DFT results

TiCrMo (Imma)
functional: PET-OMat-S (machine-learned potential)
wavenumber of the lowest-lying optical phonon at the Brillouin zone centre (negative if imaginary): 153.8 cm^-1

monoclinic Be2Br3I (Cm, monoclinic), constrained to the Be2Cl3I lattice
functional: HSE06+D3
calculated smallest valence-to-conduction band gap at the same k-point: 5.980 eV

rhombohedral CdPbF6 (cadmium lead fluoride) (R-3, rhombohedral), -1.5% equibiaxial strain in (0001)
functional: DFT (LDA)
wavenumber of the lowest-lying optical phonon at the Brillouin zone centre (negative if imaginary): 42.66 cm^-1

Pb2Sn2SeSTe2 (P2/m)
functional: optB88-vdW
calculated band gap: 0.00 eV

monoclinic KAlSe2 (potassium aluminum selenide) (C2, monoclinic)
functional: WC
formation energy: -1.16 eV per atom

zinc-blende BeS (F-43m, cubic), +1% uniaxial strain parallel to [001]
functional: PET-OMat-S (machine-learned potential)
strain energy: 0.568 meV per atom
σ (uniaxial, tension positive): 1.246 GPa

Ta5VN6 (P-6)
functional: DFT (PBEsol)
remark: doubtful
ρph(300 K) in the ab plane: 38.36 micro-ohm cm
ρc (phonon-limited, 300 K): 32.42 micro-ohm cm
electron-phonon interaction constant lambda: 0.111
300 K electron mean free path: 18.43 nm

rhombohedral Bi2Sn3P6 (bismuth tin phosphide) (R3m, rhombohedral)
functional: vdW-DF2
formation energy: 0.13 eV per atom

hexagonal intermetallic SrRh3Ga2 (P6/mmm, hexagonal)
functional: PET-OMat-S (machine-learned potential)
formation energy: -0.62 eV per atom

YScSn (P4/nmm)
functional: DFT (LDA)
volume per atom: 24.7 Å3/atom

orthorhombic Mg2ZrO4 (magnesium zirconium oxide) (Imma, orthorhombic)
functional: DFT (r2SCAN)
remark: without LO-TO splitting
highest optical phonon frequency at Γ: 673 cm^-1

tetragonal intermetallic PtAgCu2 (I4/mmm, tetragonal)
functional: PET-MAD-S 1.6 (machine-learned potential)
remark: without LO-TO splitting
highest optical phonon frequency at Γ: 214 cm^-1